Computed values

crystal; case; functional; remark; result
bare Mo(110); "Cl atom (bonded to 3 Mo of the surface; one of 2 alike) of reacted SiH2Cl2 (split into SiH2 (on Mo) and 2 × Cl (on Mo)), coverage 0.89 per nm²"; r2SCAN ΔSCF on r2SCAN+rVV10 geometries; "not checked against measurements; other products may be lower"; "Cl 2p3/2 binding energy plus the adsorbate-free surface's work function minus the 2p3/2 binding energy of Cl bonded to Si in gaseous SiH2Cl2 -2.49 eV; Cl 2p3/2 initial-state shift vs. Si-bound Cl in SiH2Cl2(g), adsorbate-free surface work function added 0.95 eV; final-state contribution to the Cl 2p3/2 core-level shift relative to Cl bonded to Si in gas-phase SiH2Cl2, with the work function of the adsorbate-free surface added -3.44 eV"
surface-hydroxylated m-HfO2(-111) (2.3 OH_t and 2.3 OH_br per nm²); "Cl atom (bonded to Si, and to Hf of the surface; one of 3 alike) of intact adsorbed Si2Cl6, θ = 0.76 nm⁻²"; r2SCAN ΔSCF on r2SCAN+rVV10 geometries; "not checked against measurements; partly dissociated, with a bond stretched by over 18%; at best metastable, as a reacted form is lower"; "Cl 2p3/2 XPS chemical shift referenced to the Cl atom bonded to Si in the free Si2Cl6 molecule -2.88 eV; initial-state contribution to the chlorine 2p3/2 chemical shift from chlorine bonded to silicon in Si2Cl6 vapour -1.36 eV; final-state contribution to the Cl 2p3/2 core-level shift relative to Cl bonded to Si in gas-phase Si2Cl6 -1.52 eV"